Formula, Symmetry, Functional, Cell volume per atom [Å^3/atom]
HfZrTi2O8, "I-4, #82", MACE-MPA-0 (machine-learned potential), 11.0
chalcopyrite CuAlTe2, -, PET-OMat-S (machine-learned potential), 28.0